Simulation summary

HSE06 (relaxed in HSE06) + transition-state theory with r²SCAN prefactors run on interstitial H in amorphous In-Ga-Zn oxide (In:Ga:Zn = 1:1:4), 156-atom sample no. 4 (remark: a learned potential made the glass; the activation energy is too high, to judge by measurements) finished: diffusion activation energy of the defect (charge state +1, 100–400 °C) = 1.02 eV, log10 of the pre-exponential factor of the diffusion coefficient in cm²/s, q = +1, from 100 to 400 °C = -1.4
r²SCAN run on fcc Cu(111) / Lu-terminated C15 Al2Lu(111) junction, written bottom/top, 13:3 surface unit cells matched, mismatch strain up to 1.7%, each crystal twisted by 16° from the previous one (close-packed rows) (remark: this method missed its lab check; an idealized interface; it has moments that may be an artifact) finished: Cu/Al2Lu work of adhesion, Cu lower and Al2Lu upper = 2.79 J/m2
optB88-vdW//rev-vdW-DF2 run on AlH(N(CH3)3)* → Al(N(CH3)3)* + H* on the Al/Rh-terminated RhAl(110) surface (remark: this method puts whole depositions too far uphill) finished: energy change of the surface reaction, each species adsorbed on its own = -0.20 eV
rev-vdW-DF2 run on reaction Ta(CH3NCH2)(N(CH3)2)4* → Ta(N(CH3)2)4* + CH3NCH2* on Si-terminated TaSi2(10-12) (remark: this method missed its lab check; an earlier saddle may be higher) finished: activation energy (E_a) relative to the adsorbed reactant state = 1.03 eV